Crystal  Space group  Method  Result
La2Pt2Si  Immm  r2SCAN  volume 22.3 Å³/atom
Cd2MnSbO6  C2/m  HSE06  computed least direct gap 3.02 eV; computed band gap with spin-orbit coupling 2.99 eV